Calculated properties

BEEF-vdW on rev-vdW-DF2 geometries predicts that an ordered monolayer of the alcohol C10H5F17O (R-OH → RO* + H*, R = 1H,1H,2H,2H-perfluorodecyl, H* on a surface anion) on bare α-Al2O3(1-102) (3.08 molecules per nm², 3 per cell) (remark: this kind of calculation missed its lab check; such changes were mostly too negative) has a work function shift relative to the uncoated surface, from the vacuum potential step in the absence of band bending of 0.33 eV. r2SCAN-D4//ωB97X-D3(BJ) predicts that the gas-phase protolysis WH(NH2)Cp2 + NH3 → W(NH2)2Cp2 + H2 (remark: the same calculation in ωB97M-V missed its lab check on activation energies) has a Δ‡H at 298 K (singlet PES, referenced to separated reactants) of 152.8 kJ/mol. rev-vdW-DF2 predicts that Re_2 cluster on the clean GaAs(110) surface (unreacted with the surface) (remark: the same calculation in r2SCAN+rVV10 missed its lab check; may include a change of the surface itself; an atom lies within the surface; rests on an intact structure that is metastable against reacting with the surface; the flat form isn't level) has a heaped or upright minus flat-lying energy difference of 0.52 eV. r2SCAN+rVV10 predicts that a shorted capacitor of tetragonal (P4mm) BaTiO3 (001) on SrO-ended SrRuO3(001) and under Ag(001) (17 cation planes thick, ending in TiO2, cubic perovskite SrRuO3 and fcc Ag strained to fit the film, abrupt single-domain model, polarized away from the top interface, planes counted from the interface that the polarization points away from) (remark: not checked against measurements) has a N(E_F) in cation plane 1 of 0.065 per eV per cation, a N(E_F) in cation plane 2 of 0.0023 per eV per cation, a N(E_F) in cation plane 3 of 0.012 per eV per cation, a N(E_F) in cation plane 4 of 0.00014 per eV per cation, a N(E_F) in cation plane 5 of 0.0092 per eV per cation and a N(E_F) in cation plane 6 of 0.00010 per eV per cation. HSE06 ΔSCF on r2SCAN geometries predicts that an O atom (neighbours Zn at 2.00 Å (which has 4 O), In at 2.19 Å (6 O), In at 2.27 Å (6 O), In at 2.28 Å (6 O)) in a-In-Zn-O (cation ratio In:Zn = 2:1) (defect-free, quenched sample 6) (remark: not checked against measurements; a learned potential made the glass) has a XPS chemical shift ΔE_b of the O 1s level relative to its mean in the defect-free film of 0.13 eV. r2SCAN+rVV10 gives the etch step (*O)2SiF2 + HF(g) + NH3(g) → (*O)SiF3 + *OH + NH3(g) (HF breaking the Si-O back bond, with NH3 as the proton's relay; once the site has reacted with 1 HF) on α-cristobalite SiO2(101) with 4.9 NH2 per nm² (1.63 nm² cell) (remark: the saddle covers only part of the step; the surface is metastable, as it has a lower form) a Si-F distance at the transition state (a bond that the reaction forms) of 2.27 Å, a N-H distance at the transition state (a bond that the reaction forms) of 1.34 Å, a O-H distance at the transition state (a bond that the reaction forms) of 3.43 Å, a fluorine–hydrogen separation in the transition state for the bond that breaks of 1.09 Å, a nitrogen–hydrogen separation in the transition state for the bond that breaks of 1.02 Å and a silicon–oxygen separation in the transition state for the bond that breaks of 1.60 Å. ωB97M-V/C-PCM//B3LYP-D4 predicts that NH3-assisted hydrolysis of the Ge–Si bond in the SiGe cluster model GeH(OH)2-SiH3 in aqueous solution (3 further explicit waters, etchant at 1 mol/L, associative path) (remark: this method missed its lab check; ωB97M-V's barriers for Ge and SiGe are far above those from measured etch rates) has a ΔG‡ at 25 °C (maximum rise in G from the reactants or any prior minimum) of 119.1 kJ/mol and a log10 k (Eyring, per bond, k in s⁻¹, 25 °C, 1 M etchant) of -8.1. binary-encounter-Bethe (BEB) theory on G0W0 levels//ωB97X-D3(BJ) predicts that gaseous Ir(O)H (name: hydridooxoiridium) (remark: not checked against measurements) has a k_iz (Maxwellian, T_e = 2 eV) of 3.7e-16 m³/s, a k_iz (Maxwellian, T_e = 3 eV) of 2.6e-15 m³/s, a k_iz (Maxwellian, T_e = 5 eV) of 1.5e-14 m³/s and a k_iz (Maxwellian, T_e = 10 eV) of 6.7e-14 m³/s. rev-vdW-DF2 gives the band of the in-plane vibration of H bonded to three Ru (the lower in wavenumber of 2 such; one mode per cell) at the reacting site after the step Pt(MeCp)Me3 → C9H15Pt* + H* (Pt(MeCp)Me3 dissociates at a C-H bond of the ring's methyl) on Ru(0001), with a quarter layer of O in hcp hollows (2×2) (1.0 nm² cell) (remark: such values missed their lab check in r2SCAN+rVV10; the product may have lower forms) a ν̃_harm of 701 cm⁻¹. r2SCAN+rVV10 predicts that an unsupported (101) nanosheet comprising 6 cationic layers of t-HfO2 (P42/nmc) (indexed on a 3.6 × 3.6 × 5.2 Å cell, bare, doped with 1 Ba for Hf and 1 O vacancy per 45 Å² cell, dopants in the second cation layer) (remark: not checked against measurements; the doped film is only metastable) has a mean doping-induced bond-vector change in cation layer 1 from the dopant-side face of 0.61 Å, a mean doping-induced bond-vector change in cation layer 2 from the dopant-side face of 0.64 Å, a mean doping-induced bond-vector change in cation layer 3 from the dopant-side face of 0.34 Å, a mean doping-induced bond-vector change in cation layer 4 from the dopant-side face of 0.10 Å, a mean doping-induced bond-vector change in cation layer 5 from the dopant-side face of 0.03 Å and a mean doping-induced bond-vector change in cation layer 6 from the dopant-side face of 0.03 Å. r2SCAN+rVV10 gives the band of the O-H stretch of hydrogen-bonded OH bonded to Ga and In (one mode per cell) at the reacting site after the step O-SiH3* + H2O → O-SiH2(OH)* + H2 (earlier: SiH3(NiPr2) binds at O-H and loses NiPr2 as HNiPr2) on amorphous InGaZnO4 with 6.9 OH per nm² (1.2 nm² cell) (remark: such values missed their lab check in r2SCAN+rVV10; one small patch, and a learned potential made the glass; the product may have lower forms; rough for a hydrogen-bonded group) a Morse-corrected vibrational frequency of 2928 cm⁻¹. HSE06 hybrid DFT gives one C atom replacing Si in the vicinity of the SiO2/4H-SiC(11-20) interface (2.1 Å into the amorphous SiO2 from interface 2, at a site bonded to 4 O, Fermi level at the VBM of 4H-SiC, against graphite and Si) (remark: one site in one model; not converged with the cell's size; not checked against measurements) an E^f (q = +2) of 5.64 eV. r2SCAN+rVV10 predicts that a single Sn adatom at a square-microfacet (A-type) step on the Ti(0001) surface (remark: this method missed its lab check on barriers) has an E_d for hopping along the lower side of the step edge of 0.244 eV, an E_hop for descent over the step (from the upper edge) of 1.084 eV and an energy barrier for an adatom at the upper step edge to descend by exchange with a step-edge atom of 0.177 eV. r2SCAN meta-GGA gives cleavage through a sheet of Nb on Rh sites in the (111) plane of Rh in Fm-3m (4.0 Nb per nm² or 1 per 4 primitive cells of the plane, neutral cell, cut between atomic planes 2.19 Å apart) (remark: this method missed its lab check; r2SCAN probably overstates the clean faces' magnetism) a segregation energy per Nb atom from the bulk to the relaxed fracture surface (negative for an embrittler) of 0.35 eV and a relative change in relaxed W_sep vs. the pure crystal of 4.9 %. r2SCAN meta-GGA predicts that an In atom (bonded to 6 O; 3.59 Å from the defect) at interstitial H (charge -1; as H on metal; nearest metals In at 1.8 Å, In at 2.1 Å, Zn at 3.0 Å, In at 3.1 Å and In at 3.4 Å) in non-crystalline In–Ga–Zn oxide with [In]:[Ga]:[Zn] = 4:1:1 (remark: such values missed their lab check, which had only other elements; a learned potential made the glass; usually not the lowest form at this charge) has a C_Q (e²qQ/h) of ¹¹⁵In of -201 MHz and an EFG asymmetry parameter η of 0.79. ωB97M-V/SMD//B3LYP-D4 gives the aqueous cleavage of the Si-O bond of Si(OH)2F-OSiH3 (a cluster model of SiO2) by water (4 further explicit waters, in pure water, associative path) (remark: this method missed its lab check) an electronic energy of INT3 (adduct) relative to the separated reactants of -14.2 kJ/mol, an electronic energy change from the isolated reactants to the fourth TS (cleavage of the silicon–oxygen bond) of -15.8 kJ/mol and an electronic energy of the post-reactive complex measured from the reactants at infinite separation of -37.6 kJ/mol. rev-vdW-DF2 on r2SCAN+rVV10 geometries predicts that one Kr atom in Sc2O3 glass (at one cell's lowest site, centred 0.6 Å from the nearest atom of the undisturbed glass, closest contact Kr to Sc 2.86 Å) (remark: not checked against measurements; a learned potential made the glass; bonds of the glass change) has a solution energy (relative to the free gas, negative if bound) of 1.37 eV. r2SCAN ΔSCF on r2SCAN+rVV10 geometries gives an O atom (in C4FeO4; bonded to C; one of 2 alike) of the adsorbed product of the step Fe(CO)5 → Fe(CO)4* + CO on hydroxylated (-111) face of monoclinic-phase HfO2 bearing 2.3 terminal and 2.3 bridging OH groups per square nanometer (coverage 0.76 per nm²) (remark: not checked against measurements; the product may have lower forms; less sure, as electrons probably drifted into a level that the hole pulls down) an O 1s core-level shift vs. the mean of the 5 O atoms bonded to C in gas-phase Fe(CO)5 of -1.44 eV and a final-state effect on the O 1s BE shift, referenced to O bonded to C in the gas-phase Fe(CO)5 molecule (average of 5 such atoms) of -1.04 eV. ωB97M-V//ωB97X-D3(BJ) gives the gas-phase ion-pair formation e⁻ + MoF5(SMe) → MoF5⁻ + SMe⁺ (rearranged) + e⁻ (remark: not checked against measurements; far from the other functionals) a thermodynamic energy threshold E_thr at 0 K of 5.59 eV. ωB97X-D3(BJ) predicts that the product complex of the gas-phase ligand exchange Zr(N(CH3)2)4 + Si2H6 → ZrH(N(CH3)2)3 + CH3N(CH3)SiH2SiH3 (singlet) has a d(Si–N) for the bond formed by the reaction of 1.82 Å and a Mayer bond order for the silicon–nitrogen bond established in the course of the reaction of 0.83. LAK on r2SCAN geometries predicts that an O atom (bonded to 3 In and 1 Zn; 3.41 Å from the defect) at an O vacancy with one H 2.2 Å away (charge -1; as H on metal; the missing O was bonded to 2 In and 1 Zn; the metals nearest to the vacant site are In at 1.6 Å, In at 1.8 Å, Zn at 2.3 Å, In at 3.2 Å and In at 3.3 Å) in amorphous In-Zn oxide (In:Zn = 1:1) (remark: such values missed their lab check; a learned potential made the glass; the structure isn't a minimum in HSE06; it may ionize in a larger cell; metals trap two of the electrons, and in HSE06 such forms are almost never as stable as charge +1; the sign means little, as η is near 1) has a C_Q(¹⁷O) of -1.07 MHz. BEEF-vdW on rev-vdW-DF2 geometries predicts that an ordered monolayer of the carboxylic acid C7H6O2 (R-COOH → RCOO* + ½ H2, R = phenyl) on clean Cu(110) single-crystal surface (3.72 molecules per nm², 1 per cell) (remark: not checked against measurements; a thicker slab binds a little more weakly) has an average reaction energy per adsorbate (uncoated surface and gas as reference, negative = favourable) of -1.17 eV. DFT (PBEsol) predicts that the band of the C-C stretch of CH3 bonded to C (one mode per cell) at the reacting site before the step Et* → CH2=CH2* + H* (earlier: Et is adsorbed alone) on uncovered (110) face of molybdenum (1.1 nm² cell) (remark: not checked against measurements) has a per-cell infrared absorption intensity for light polarized normal to the surface of 0.0 km/mol. r2SCAN ΔSCF on r2SCAN+rVV10 geometries predicts that a surface Ni atom (bonded to 9 Ni, and to O and C of the adsorbate; 0.1 Å above the adsorbate-free surface's top heavy atom) beside the adsorbed product of the step CoCp(CO)2 → Co(C5H5)(CO)* + CO* on bare Ni(111) (coverage 1.20 per nm²) (remark: its lab check passed, but had no case like this; its calibration, in a metal, may not carry over; the product may have lower forms; about the mean of a spin-split line) has a Ni 2p3/2 binding energy (referenced to the Fermi level, calibrated to one measured line) of 852.06 eV. LC-ωPBE-D3(BJ)/SMD//B3LYP-D4 gives the HfF3-NH2 + HF2⁻ reaction in water (Hf–N cleavage, cluster model of an oxidized Hf nitride surface) (3 further explicit waters, etchant at 1 mol/L, a path on which the metal first binds the new group) (remark: this method missed its lab check; the change with temperature is unreliable; the metal has fewer neighbors than in many solids, so may react far more easily than its film; the metal may hold too few waters; ωB97M-V's barriers on metals are below measured ones) a log10 k (Eyring, per bond, k in s⁻¹, 80 °C, 1 M etchant) of 5.3. r2SCAN meta-GGA gives the (C_O + Ti_Hf) complex in ordered Hf0.5Zr0.5O2 in No. 7 (polar orthorhombic phase, Hf and Zr in alternate (001) planes, charge -2, on the O site with 2 Hf at 2.12 to 2.24 Å and 2 Zr at 2.15 to 2.26 Å) a Bader effective charge of an individual O atom at a distance of 3.0 Å from the defect center of -1.32 e, a mean Bader charge per atom for 2 O atoms lying 3.3 Å from the defect center of -1.31 e, a mean Bader charge per atom for 2 O atoms lying 3.4 Å from the defect center of -1.33 e, a Bader effective charge of an individual O atom at a distance of 3.6 Å from the defect center of -1.34 e and a Bader effective charge of an individual O atom at a distance of 4.9 Å from the defect center of -1.33 e. r2SCAN meta-GGA gives a Li_Nb center in tetragonal Nb4N3 in No. 139 (the lowest of the inequivalent sites, rich limits set by the pure elements or spontaneous vacancies, ignoring other compounds) (remark: not checked against measurements) a Li impurity formation energy in the Nb-rich limit, referenced to bulk Li of -0.03 eV and a Li impurity formation energy in the N-rich limit, referenced to bulk Li of -1.66 eV. transition-state theory on rev-vdW-DF2//r2SCAN+rVV10 predicts that the ligand transfer F* + Ga(CH3)3 → CH3* + GaF(CH3)2, which hands CH3 to a top Hf atom (originally bonded to 6 F) on amorphous HfF4 (1.39 nm² cell) (remark: r2SCAN+rVV10 missed its lab check on barriers; a higher saddle may lie on the way; one site of one small amorphous model; the products lie above the transition state) has a lg(r/s⁻¹) per free surface site at 250 °C, starting from the gas at a pressure of 1 Torr of 4.3 and a lg(r/s⁻¹) per free surface site at 350 °C, starting from the gas at a pressure of 1 Torr of 3.4. DD-RSH-CAM gives a B_i center in β-trisilicon tetranitride (remark: the guest may have taken a host atom's site) a nearest-neighbor B-N distance (charge state -3) of 1.72 Å. r2SCAN meta-GGA predicts that aluminum solute at the Σ11[1-10](113) symmetrical tilt grain boundary in face-centered cubic gold (one solute atom per 0.71 nm²) (remark: only its sign was checked against measurements; a lower, rearranged form isn't counted) has a Rice-Wang embrittlement energy per solute atom, signed negative for embrittlers and positive for cohesion enhancers, solute at its lowest-energy site on either fracture surface of -0.14 eV and a change in the Griffith work of interfacial separation due to the solute (most stable site on either fracture surface) of -0.03 J m-2. PBE0-D3(BJ)/SMD//B3LYP-D4 with 12 explicit outer waters gives the aqueous-phase ligand substitution [Ba(H2O)9]²⁺ + C5H7O2⁻ → [Ba(C5H7O2)(H2O)7]⁺ + 2 H2O (ligand, in any protonation state: acetylacetonate) (remark: the same calculation in ωB97M-V/SMD missed its lab check; the method's mean absolute error on like measurements is 3.3 log units) a log stability constant (log₁₀ K) at 25 °C of 6.6. HSE06 hybrid DFT predicts that O interstitial in amorphous In-Zn-O (In:Zn = 1:3) (at a site where it rests at charge 0 as a peroxide ion, with O bonded to Zn at 1.98 Å, Zn at 2.04 Å, Zn at 2.42 Å, and O bonded to Zn at 1.98 Å, Zn at 2.04 Å, Fermi level at the conduction band minimum, against ½O2) (remark: a learned potential made the glass; not checked against measurements, and a related check on crystals missed; one site in one model; includes a lasting rearrangement of the glass) has a defect formation energy E^f[X^q] for q = -2 of -0.41 eV.